Q: What does r2SCAN+SOC give for a neutral vacant arsenic site (VAs) (site 1 of 2) in In2Ga2PAs3 (space group C2) (32-atom cell, from the pure elements) (remark: doubtful: it includes the strain energy of another functional's geometry)?
A: The energy of formation is 3.02 eV.